Calculated properties

1. YScO2H2 in P-4m2: GGA-PBEsol mh* (harmonic average over directions) 1.766 m₀, G_Hill 80.75 GPa, Young's modulus (Voigt–Reuss–Hill average) 204.2 GPa, C11 248.2 GPa, C12 99.65 GPa
2. CsMgAgSe2 in Cmme: GGA-PBEsol (remark: doubtful) mh* (harmonic average over directions) 0.752 m₀
3. LiMgZrAu in F-43m: revTPSS (remark: doubtful: the gap is so narrow that the bands may be inverted) mh* (harmonic average over directions) 0.244 m₀
4. BaSr2MgTe4 in Cmmm: r²SCAN mh* (harmonic average over directions) 0.385 m₀
5. SnGeBi2Te5 in R3m: rev-vdW-DF2 (remark: doubtful: the gap is so narrow that the bands may be inverted) mh* (harmonic average over directions) 0.329 m₀
6. MgZn5SSe5 in Cm: LDA mh* (harmonic average over directions) 0.426 m₀
7. Cd3PbSeTe3 in R3m: r²SCAN mh* (harmonic average over directions) 0.526 m₀
8. K2AlH5 in P4/mmm: SCAN mh* (harmonic average over directions) 0.944 m₀
9. CsKCaBrI3 in Imm2: HISS (remark: doubtful) mh* (harmonic average over directions) 1.915 m₀
10. Sc4GaAs5 in Imm2: GGA-PBEsol mh* (harmonic average over directions) 1.155 m₀, G_Hill 7.14 GPa, Young's modulus (Voigt–Reuss–Hill average) 20.60 GPa, Voigt-Reuss-Hill Poisson ratio ν_VRH 0.442, polycrystalline P-wave velocity 4.209 km s⁻¹
11. BaSiSe3 in C2/m: AM05 (remark: doubtful) mh* (harmonic average over directions) 0.927 m₀
12. AlNbO4 in I4_1md: r²SCAN mh* (harmonic average over directions) 1.741 m₀
13. Rb2Na2TiSe4 in C222: r2SCAN+D3(BJ)-ATM mh* (harmonic average over directions) 1.230 m₀, highest Γ-point phonon frequency of the simulation cell 350.2 1/cm
14. MgY2O4 in Cmcm: vdW-DF-cx mh* (harmonic average over directions) 1.087 m₀
15. Ga2GeSe in I-42d: GGA-PBEsol mh* (harmonic average over directions) 0.064 m₀, G_Hill 32.13 GPa, Young's modulus (Voigt–Reuss–Hill average) 81.20 GPa, C11 85.25 GPa, C12 44.82 GPa
16. Cs2BaCa2Se4 in C2/m: r2SCAN+D3(BJ) (remark: doubtful) mh* (harmonic average over directions) 1.442 m₀